* orthorhombic Sr₂Mn₂O₄Te [Pnma, orthorhombic]: r2SCAN meta-GGA electron mass (along a) 1.2 m_e, electron mass (along b) 4.2 m_e, electron mass (along c) 9.7 m_e
* B-V2O5 [C2/c]: r2SCAN shifted to the HSE06 gap onset of direct absorption at 1 per μm 2.84 eV, computed onset above band gap 0.20 eV, onset of direct absorption at 10 per μm 3.14 eV, direct absorption at 589 nm 0.00 per μm, efficiency of an ideal solar cell 0.5 μm thick by direct absorption 5.4 %
* Rb3Lu(BO3)2 [P-3m1]: r2SCAN meta-GGA electrons per atom (filled shells, B 2p) 1.1, band centre from the valence band top (filled shells, B 2p) -4.23 eV, electrons per atom (filled shells, O 2p) 5.0, band centre from the valence band top (filled shells, O 2p) -2.58 eV
* orthorhombic Sr₃In₈Ga₃ [Immm, orthorhombic]: r2SCAN meta-GGA states at the Fermi level 0.38 per eV per atom